At the ωB97M-V/SMD//B3LYP-D4 with 12 explicit outer waters level, the redox pair [Ti(OH)3(H2O)3]⁺/[Ti(OH)3(H2O)3]⁰ (aqueous, n = 1) (remark: the method's mean absolute error on like measurements is 0.19 V) shows a standard reduction potential vs. SHE of -0.45 V.

According to HSE, the Al_Si-Al_Si associate in elemental silicon (Si) (charge -1, spin 1/2, about D3d symmetry, nucleus: Si with 4 Si at 2.35 to 2.36 Å, 5.86 Å from the atom with the most spin, mean of 6 alike) (remark: the isotropic part lacks core polarization) has a ²⁹Si principal hyperfine coupling constant (smallest in magnitude) of -5.65 MHz, a ²⁹Si A-tensor principal component of second-largest magnitude of -5.92 MHz and a largest-magnitude principal value of the ²⁹Si hyperfine tensor of -10.1 MHz.

According to rev-vdW-DF2, the band of the torsion of CH3 bonded to C (mixed with the torsion of CH3 bonded to N; one mode per cell) at the reacting site after the step Hf(NEtMe)4 → Hf(NEtMe)3* + NEtMe* on Si3N4(0001) (β phase, clean surface) (slab model with a cell area of 1.5 nm²) (remark: not checked against measurements; the product may have lower forms; less sure, as it couples to atoms that were held) has an IR intensity per cell from the dynamic dipole normal to the surface of 1.1 km/mol.

At the r²SCAN on r²SCAN+rVV10 geometries level, a surface O atom (bonded to 2 Ga, and to Si of the adsorbate; 0.2 Å below the adsorbate-free surface's top heavy atom) beside intact adsorbed Si(OEt)4 on clean amorphous InGaZnO4 (at a coverage of 0.86/nm²) (remark: one small patch, and a learned potential made the glass; at best metastable, as a reacted form is lower) shows a Bader charge on O in the ground state of -1.44 e and an atoms-in-molecules (AIM) charge on O with the core vacancy present and its charge counted of -0.85 e.

At the RPBE//rev-vdW-DF2 level, the dissociation of adsorbed BCl3 into adsorbed BCl2 and Cl on Rh(111) (remark: not checked against measurements) shows a ΔrE for separately adsorbed species of -0.73 eV.

According to HSE06 + Boltzmann transport with a constant mean free path, orthorhombic Ge4Ni4Sc3 [Immm] (r2SCAN-relaxed structure, a < b < c) (remark: not checked against measurements) has an orbital magnetoresistance with the field perpendicular to the current (three-axis average, field × mean free path = 100 T nm) of 3.1 %, an orbital magnetoresistance with the field perpendicular to the current (three-axis average, field × mean free path = 1000 T nm) of 62 %, a longitudinal orbital magnetoresistance Δρ/ρ at Bℓ = 100 T nm, averaged over three axes of 1.5 % and a longitudinal orbital magnetoresistance Δρ/ρ at Bℓ = 1000 T nm, averaged over three axes of 27 %.

At the optB86b-vdW on r²SCAN geometries level, Cu migration by the vacancy mechanism in IrO2 [P42/mnm] (on Ir's site, paired with a vacancy of Ir, rich limits set by the pure elements or spontaneous vacancies, ignoring other compounds) (remark: the same calculation in r2SCAN missed its lab check; a structure wasn't relaxed in its final electronic state; diffusion in real samples may be far faster) shows an Ea for diffusion, equilibrium cv, Ir-rich of 7.42 eV and an Ea for diffusion, equilibrium cv, O-rich of 4.58 eV.

According to r²SCAN, N_i in monoclinic gallium sesquioxide (charge 0, at a 3-fold site of O, C1 symmetry, local vibrational mode: the only one, mainly a stretch of O-N) has a proportion of the vibrational mode's kinetic energy localised on the nitrogen of the defect of 0.52 and a squared amplitude of the normalised mass-weighted eigenvector on one O atom at a distance of 1.33 Å from the defect N of 0.48.